Computed values

Within r²SCAN+rVV10, a ferroelectric Pca2_1 Hf₀.₅Zr₀.₅O₂(001) film sandwiched between Mo(110) electrodes under short-circuit conditions (8 cation planes thick, ordered alloy, bcc Mo strained to fit the film, single domain, polarization counted from cubic fluorite, with Sn in place of all the outermost cations at its top interface, polarized toward the top interface) (remark: not checked against measurements; an interface reacted) is found to have an out-of-plane zero-field polarization of the structure at the film center, relative to cubic fluorite of 55.7 μC cm⁻², an electric displacement at the centre of the film of 55.8 μC cm⁻² and a mid-film ε⊥ (vs. bulk clamped to the film's in-plane lattice) of -0.2 %. a zero-bias junction of FE Hf₀.₅Zr₀.₅O₂(001) (Pca2_1) with Ti-terminated TiN(111) on both sides (8 cation planes thick, ordered alloy, rock-salt TiN strained to fit the film, abrupt single-domain model, polarization counted from cubic fluorite, with 1/2 O removed and 1/2 N added for each outermost cation at its top interface, polarized away from the top interface) was studied in r²SCAN+rVV10 (remark: not checked against measurements; the film became distorted at an interface), where its out-of-plane zero-field polarization of the structure at the film center, relative to cubic fluorite equals 47.8 μC cm⁻², its electric displacement at the centre of the film equals 45.9 μC cm⁻², its mid-film ε⊥ (vs. bulk clamped to the film's in-plane lattice) equals 0.3 % and its mean bulk cation–anion polar displacement along the out-of-plane direction equals 0.29 angstrom.